{"formula": "Cd4Mg2S5Te", "sg": "P3m1", "xc": "PBE", "remark": "without LO-TO splitting", "highest zone-center phonon [cm-1]": 373}
{"formula": "Sr3SiS", "sg": "P3m1", "case": "pressure: 2 GPa", "xc": "PET-MAD-S 1.6 (machine-learned potential)", "volume [Å³/atom]": 30.8}
{"formula": "thallium manganese vanadium fluoride Tl2MnVF7", "sg": "Imma", "xc": "r2SCAN", "largest spin moment on one atom [μB]": 4.630}
{"formula": "intermetallic MgCuZn", "sg": "Imma", "case": "+2% uniaxial strain parallel to [100]", "xc": "SevenNet-0 (machine-learned potential)", "volume [Å³/atom]": 15.4}
{"formula": "rubidium cesium scandium fluoride Rb2CsScF6", "sg": "I4/m", "case": "-1.2% (110) biaxial strain", "xc": "PBEsol", "remark": "doubtful", "hole mass (harmonic mean over directions) [m_e]": 3.506}
{"formula": "intermetallic Na3Ag2", "sg": "P4/mmm", "case": "pressure: 1 GPa", "xc": "PBEsol", "density of states within about 0.2 eV of the Fermi level [states/eV per atom]": 0.277}
{"formula": "barium zirconium titanium oxide Ba2ZrTiO6", "sg": "P4/mmm", "case": "pressure: 4 GPa", "xc": "rigid-ion Morse (force field)", "volume [Å³/atom]": 13.5}
{"formula": "monoclinic titanium monoxide", "sg": "C2/m", "case": "under biaxial strain of -3% in the (001) plane, other dimensions fixed", "xc": "PBE", "energy relative to the unstrained cell [meV/atom]": 33.23, "mean in-plane stress, positive in tension [GPa]": -17.53}